DFT results

Q: What does r²SCAN give for rhombohedral ScNbN2 (space group R-3m, No. 166)?
A: The shear modulus is 162 GPa and the Young's modulus is 405 GPa.